DFT results

indium gallium oxide (amorphous, 1 In per 2 Ga), In atom (with a share of the trapped electrons; neighbours O at 2.16, 2.20, 2.22 and 2.22 Å; nearest metal In at 2.87 Å; 2.96 Å from the defect) at an O vacancy holding one H (charge -1; as H on metal; the missing O was bonded to 1 In and 2 Ga; nearest metals Ga at 1.8 Å, In at 2.1 Å, Ga at 2.4 Å, In at 3.0 Å and Ga at 3.6 Å); LAK ΔSCF on r2SCAN geometries (remark: not checked against measurements; a learned potential made the glass; it may ionize in a larger cell; metals trap two of the electrons, and in HSE06 such forms are almost never as stable as charge +1; without the cell's charged background, about 0.2 eV higher per unit of positive charge); EB(In 3d) − ⟨EB(In 3d, defect-free film)⟩: -0.52 eV
Si, complex formed by substitutional Pt and substitutional Se, charge +1, spin 1/2, about C1 symmetry, nucleus: Si with 3 Si at 2.33 to 2.37 Å and 1 Pt at 2.34 Å, 2.34 Å from the atom with the most spin; DD-PBE0 on HSE06 geometries (remark: sensitive to the k-mesh; rough, as it's sensitive to the k-mesh; the isotropic part lacks core polarization); Fermi-contact hyperfine coupling a for silicon-29: -82.7 MHz; ²⁹Si dipolar hyperfine coupling T (A∥ = a_iso + 2T): -20.1 MHz